{"formula": "Ni15AlSb4", "sg": "P4/mmm", "xc": "r2SCAN", "heat of formation [eV/atom]": -0.16}
{"formula": "TiTa2Nb", "sg": "Fm-3m", "xc": "r2SCAN", "heat of formation [eV/atom]": 0.06}
{"formula": "C28H20Cl6N4", "sg": "P-1", "xc": "r2SCAN+rVV10", "heat of formation [eV/atom]": -0.02}
{"formula": "Sr2Au3GaSn4", "sg": "P-4m2", "xc": "r2SCAN", "heat of formation [eV/atom]": -0.55}
{"formula": "Mg4Pt2Ag", "sg": "R-3m", "xc": "r2SCAN", "heat of formation [eV/atom]": -0.64}
{"formula": "VNi2Al3", "sg": "P4/mmm", "xc": "r2SCAN", "heat of formation [eV/atom]": -0.55}
{"formula": "HfRhPt", "sg": "P63/mmc", "xc": "r2SCAN", "heat of formation [eV/atom]": -0.99}
{"formula": "Cr2Pd8Cu", "sg": "C2/m", "xc": "r2SCAN", "heat of formation [eV/atom]": -0.12}
{"formula": "AgAl8", "sg": "I4/mmm", "xc": "r2SCAN", "heat of formation [eV/atom]": 0.03}
{"formula": "Co2CrGa", "sg": "P4/mmm", "xc": "r2SCAN", "heat of formation [eV/atom]": -0.03}
{"formula": "ordered Sn0.25Ge0.5Si0.25", "sg": "I-42d", "xc": "r2SCAN", "heat of formation [eV/atom]": 0.04}
{"formula": "Na3MoF6", "sg": "P21/c", "xc": "r2SCAN+U", "heat of formation [eV/atom]": -2.96}
{"formula": "Sr4PbO6", "sg": "R-3c", "xc": "r2SCAN", "heat of formation [eV/atom]": -2.49}
{"formula": "YHf3F15", "sg": "P-1", "xc": "r2SCAN", "heat of formation [eV/atom]": -4.16}
{"formula": "Hf4ZnPN2", "sg": "P-6m2", "xc": "r2SCAN", "heat of formation [eV/atom]": -1.29}
{"formula": "La4AuGeN", "sg": "Cmcm", "xc": "r2SCAN", "heat of formation [eV/atom]": -0.99}
{"formula": "Ba3Pd2Ga9", "sg": "Immm", "xc": "r2SCAN", "heat of formation [eV/atom]": -0.52}
{"formula": "C24H16Cl4I2N4O4Ru2", "sg": "P-1", "xc": "r2SCAN+rVV10", "heat of formation [eV/atom]": -0.25}
{"formula": "YNiAg", "sg": "Cmcm", "xc": "r2SCAN", "heat of formation [eV/atom]": -0.34}
{"formula": "BaPdSn2", "sg": "R-3m", "xc": "r2SCAN", "heat of formation [eV/atom]": -0.74}
{"formula": "Y4C2BiSb", "sg": "P-6m2", "xc": "r2SCAN", "heat of formation [eV/atom]": -0.77}
{"formula": "Na2AgCuF8", "sg": "P-1", "xc": "r2SCAN", "heat of formation [eV/atom]": -1.99}
{"formula": "Sc3Ru2Cu", "sg": "Cmmm", "xc": "r2SCAN", "heat of formation [eV/atom]": -0.53}
{"formula": "Cs2YCu3F12", "sg": "C2/m", "xc": "r2SCAN", "heat of formation [eV/atom]": -2.69}
{"formula": "Ba2Au4ZnGa3", "sg": "P-4m2", "xc": "r2SCAN", "heat of formation [eV/atom]": -0.61}
{"formula": "scheelite-type NaNdMo2O8", "xc": "r2SCAN", "heat of formation [eV/atom]": -2.61}
{"formula": "EuCu9Sn4", "sg": "I4/mcm", "xc": "r2SCAN", "heat of formation [eV/atom]": -0.15}
{"formula": "FrK2TaTe4", "sg": "I-42m", "xc": "r2SCAN+rVV10", "heat of formation [eV/atom]": -0.92}
{"formula": "PdAgZn4", "sg": "Cmmm", "xc": "r2SCAN", "heat of formation [eV/atom]": -0.22}
{"formula": "Cs2CaCe2Se6", "sg": "C2/m", "xc": "r2SCAN+rVV10", "heat of formation [eV/atom]": -1.87}
{"formula": "CaRu2SiP", "sg": "I4mm", "xc": "r2SCAN", "heat of formation [eV/atom]": -0.94}
{"formula": "Y3AlS", "sg": "Pnma", "xc": "r2SCAN+rVV10", "heat of formation [eV/atom]": -1.12}